Computed values

We ran r2SCAN + spin-orbit coupling on rhombohedral Na$_2$LiTlCl$_6$ in R3 and found that its SOC-induced valence-band spin splitting is 4 meV and its spin splitting Δ$_{CB}$ is 0.00 meV.